Computed values

Calculations on NH3 adsorbed at Ir(111) with 2.5 nm⁻² of pre-adsorbed Me-amd (1.61 nm² cell, Me-amd: N,N'-dimethylacetamidinate) with rev-vdW-DF2 yield a shortest bond from adsorbate N to surface Ir of 2.15 Å and a longest N-H bond length within the adsorbate of 1.03 Å.